{"formula": "Si3Ge:In (P-4m2, [In] = 7.5×10²⁰ cm⁻³, 2.08% of Si sites)", "case": "ordered alloy, periodic array of neutral dopants, site beside 2 Si and 2 Ge, at the undoped r2SCAN lattice, site symmetry mm2, no spin-orbit coupling", "xc": "LAK on r2SCAN geometries", "remark": "not checked against measurements; another form is close in energy, and other methods may prefer it; the mass is rough, as the band is strongly mixed", "band velocity relative to the undoped band's (corrected for the array's band folding, at the Fermi surface)": 0.94}
{"formula": "extra H atom at an interstitial site near the amorphous SiO2/amorphous InGaZnO4 interface", "case": "1.0 Å into the amorphous InGaZnO4 from interface 1, bonded to 1 O at charge +1, bonded to 2 Ga at charge -1", "xc": "HSE06", "remark": "one site in one model; this method missed its lab check", "effective correlation energy U (charge 0) [eV]": -4.19}
{"formula": "β-Si3N4 (0001) with surface densities of 6.0 nm⁻² for NH2 and 6.0 nm⁻² for NH", "case": "Hf atom (in F5H5HfN3W; bonded to 3 N and F, and to 3 N of the surface) of the adsorbed product of the step Hf-N-H* + WF6 → Hf-N-WF5* + HF (earlier: HfCl4 binds at N-H and loses Cl as HCl, then NH3 replaces the grafted group's Cl with NH2, releasing HCl (three times)), coverage 0.67 per nm²", "xc": "HSE06 ΔSCF on r2SCAN+rVV10 geometries", "remark": "not checked against measurements; the product may have lower forms; less sure for a transition metal in a compound", "core-level Hf 4f7/2 binding-energy shift (relative to Hf bonded to 4 Cl in gaseous HfCl4) [eV]": -4.42}
{"formula": "monoclinic ZrO2", "sg": "P21/c", "case": "C-Cl pair (C_O–Cl_O), charge -1, on the O site with 4 Zr at 2.15 to 2.27 Å and the O site with 3 Zr at 2.05 to 2.16 Å", "xc": "r²SCAN", "Bader charge of O (one atom 4.0 Å from the defect's centre) [e]": -1.35, "Bader charge of O (one atom 5.2 Å from the defect's centre) [e]": -1.30, "Bader charge of Zr (one atom 5.6 Å from the defect's centre) [e]": 2.65}
{"formula": "gas-phase reaction Al(OEt)3 → AlH(OEt)2 + MeCHO", "xc": "transition-state theory on ωB97M-V//PBE0-D3(BJ)", "remark": "not checked against measurements; the saddle lies below the separated products", "log10 of the high-pressure rate constant in s⁻¹ (200 °C)": -4.9, "log10 of the high-pressure rate constant in s⁻¹ (300 °C)": -1.6, "log10 of the high-pressure rate constant in s⁻¹ (400 °C)": 0.7}
{"formula": "dried amorphous SiO2, with strained, exposed Si and 1.4 free OH per nm²", "case": "C atom (bonded to 3 C) of intact adsorbed benzaldehyde, coverage 0.69 per nm²", "xc": "HSE06 ΔSCF on r2SCAN+rVV10 geometries", "remark": "its lab check passed, but had no case like this; one small patch, and a learned potential made the glass; the surface is metastable, as it has a lower form; at best metastable, as a reacted form is lower", "core-level C 1s binding energy (from the vacuum level of the adsorbate-free surface, calibrated to one measured line) [eV]": 291.69}
{"formula": "cubic Sc2O3", "sg": "Ia-3", "case": "P replacing Sc (P_Sc), on the 8a site with 6 O neighbours at a mean 2.12 Å, in the growth that favours it most, with chemical potentials relative to the elements of 0 eV for P and -4.07 eV for Sc", "xc": "r2SCAN with HSE06 band edges", "remark": "not checked against measurements", "formation energy with Fermi level at valence band top (charge +2) [eV]": -3.69, "formation energy with Fermi level at valence band top (charge +1) [eV]": 0.53, "formation energy with Fermi level at valence band top (charge 0) [eV]": 3.36, "formation energy with Fermi level in mid gap [eV]": 2.00}
{"formula": "Ta5/Ir(111)", "case": "lowest form found, unreacted with the surface", "xc": "r2SCAN+rVV10", "remark": "this method missed its lab check", "binding energy per atom against isolated adatoms (positive if bound) [eV]": -0.30, "energy per atom relative to the bulk metal [eV]": 0.27, "binding energy per atom against free atoms (positive if bound) [eV]": 8.03, "energy to split into adsorbed clusters of 3 and 2 atoms [eV]": 0.07}
{"formula": "TiO2 with a rutile-type crystal structure", "case": "(110) film strained 50% of the way to the lattice of RuO2, space group Cmm2", "xc": "r2SCAN+rVV10", "remark": "not checked against measurements", "strain energy relative to the stress-free cell [meV per formula unit]": 26.2, "mean in-plane stress (positive if tensile) [GPa]": 3.2, "strain imposed on the film's plane through the basal lattice constant (positive if tensile) [%]": -1.29, "strain imposed on the film's plane through lattice constant c (positive if tensile) [%]": 2.63}
{"formula": "V3Zn2N", "sg": "P4132", "case": "r2SCAN structure", "xc": "HSE06 + Boltzmann transport with a constant mean free path", "remark": "the same calculation in r2SCAN missed its lab check; this method found a gap on its coarse mesh, which may be false", "apparent carrier density from the size of the mean Hall coefficient at 295 K [×10²² cm⁻³]": 0.190, "Hall mobility at 295 K per nm of mean free path [cm²/(V s)]": 6.23}
{"formula": "prereactive complex in the gas-phase abstraction reaction of MoOF4 with SiH3 forming MoOF3 and SiH3F", "case": "doublet", "xc": "PW6B95-D3(BJ)//ωB97X-D3(BJ)", "remark": "not checked against measurements", "enthalpy at 298 K relative to the separated reactants [kJ/mol]": -19.9}
{"formula": "clean Mo(110)", "case": "surface Mo atom (bonded to 10 Mo, and to Cl of the adsorbate; level with the adsorbate-free surface's top heavy atom; one of 4 alike) beside reacted AlCl3 (split into AlCl (on Mo) and 2 × Cl (on Mo)), coverage 0.89 per nm²", "xc": "RPBE ΔSCF on r2SCAN+rVV10 geometries", "remark": "its lab check passed, but had no case like this; other products may be lower", "core-level Mo 3d5/2 binding energy (from the Fermi level, calibrated to one measured line) [eV]": 227.73, "core-level Mo 3d5/2 binding-energy shift (relative to the substrate's own line) [eV]": -0.17}